With transition-state theory on r²SCAN+rVV10 (no better than guessing on published processes), we obtain for the initial uptake of bis(cyclopentadienyl)ruthenium after the inhibitor acetylacetone (enol) (100 Pa; a layer with a one-molecule gap in each cell wherever it stays) on clean TiN(100) versus amorphous SiO₂ with a surface OH density of 4.1 per nm² (precursor partial pressure 10 Pa) (remark: this method missed its lab check on sticking probabilities; first steps on ideal surfaces, not a film's selectivity; one patch of a glass that a learned potential made; the limits are for a further step that takes 1 s or no time; the slab has a lower form; this approach missed its lab check on selectivity; uptake on TiN(100) may be too low) a lower limit of log10(uptake rate on TiN(100) / uptake rate on SiO₂) at 150 °C of -12.3, a lower limit of log10(uptake rate on TiN(100) / uptake rate on SiO₂) at 250 °C of -13.1, a lower limit of log10(uptake rate on TiN(100) / uptake rate on SiO₂) at 350 °C of -13.7, an upper-bound log10 uptake-rate ratio TiN(100)/SiO₂ at 150 °C of -5.3, an upper-bound log10 uptake-rate ratio TiN(100)/SiO₂ at 250 °C of -5.1 and an upper-bound log10 uptake-rate ratio TiN(100)/SiO₂ at 350 °C of -4.9.